tetragonal HfGeSi₄N₈ [#82], ε = +1.5% along [001], all other strain components zero by GFN1-xTB (tight binding) => E(ε) − E(0) 1.666 meV/atom, uniaxial tensile stress (negative in compression) 3.133 GPa
tetragonal InGaPAs [#115], +1.5% (001) biaxial strain, out-of-plane dimension fixed by GGA-PBEsol => E(ε) − E(0) 4.696 meV/atom, average in-plane stress (tensile positive) 2.115 GPa
orthorhombic ordered Sn₀.₅Ge₀.₁Si₀.₄ [#44], (001) biaxial strain, ε = -2% by PET-OMat-S (machine-learned potential) => E(ε) − E(0) 6.608 meV/atom, average in-plane stress (tensile positive) -1.912 GPa
rhombohedral ordered Sc₀.₇₅Al₀.₂₅N [#166], +1.5% (101̄0) biaxial strain, out-of-plane dimension fixed by GGA-PBEsol => E(ε) − E(0) 7.364 meV/atom, average in-plane stress (tensile positive) 7.681 GPa
WS₂, 2D slab, under an in-plane biaxial strain of +4% by GGA-PBE => E(ε) − E(0) 47.81 meV/atom, avg. in-plane σ_2D (tension > 0) 6.075 N/m
tetragonal RbMnSb [#129], +3% (001) biaxial strain, out-of-plane dimension fixed by SevenNet-0 (machine-learned potential) => E(ε) − E(0) 9.764 meV/atom, average in-plane stress (tensile positive) 1.395 GPa
hexagonal W₆MoN₇ [#187], +3% (112̄0) biaxial strain, out-of-plane dimension fixed by CHGNet 0.3.0 (machine-learned potential) => E(ε) − E(0) 40.48 meV/atom, average in-plane stress (tensile positive) 16.87 GPa
trigonal Sn₂Si₆C₇Ge [#156], (0001) biaxial strain, ε = -1% by PET-MAD-S 1.6 (machine-learned potential) => E(ε) − E(0) 2.996 meV/atom, average in-plane stress (tensile positive) -3.769 GPa
monoclinic MgSnGe₂Sb₄ [#8], uniaxial strain ∥ [010]: -3% by MACE-MPA-0 (machine-learned potential) => E(ε) − E(0) 5.661 meV/atom, uniaxial tensile stress (negative in compression) -2.438 GPa
monoclinic In₃Ga₄AlAs₈ [#6], (001) biaxial strain, ε = +2% by r²SCAN => E(ε) − E(0) 8.132 meV/atom, average in-plane stress (tensile positive) 2.576 GPa
rhombohedral PtAgCu₂ [#166], uniaxial strain ∥ [0001]: -1.6% by GGA-PBE (remark: doubtful) => E(ε) − E(0) 2.207 meV/atom
tetragonal Ba₂HgZnO₄ [#123], (001) biaxial strain, ε = +1% by MACE-MPA-0 (machine-learned potential) => E(ε) − E(0) 1.560 meV/atom, average in-plane stress (tensile positive) 1.264 GPa